With r2SCAN+rVV10, we obtain for the ligand transfer O* + CF4 → O-CF3* + F*, which hands F to a top Mg atom (originally bonded to 5 O) on bare MgO(100) (1.41 nm² cell) a r(F-Mg) at the TS, bond formed of 2.07 Å, a r(C-O) at the TS, bond formed of 1.91 Å, a C-F separation at the saddle point (bond broken in the reaction) of 1.51 Å and a lower bound on the imaginary-mode wavenumber of the transition state of 333 cm-1.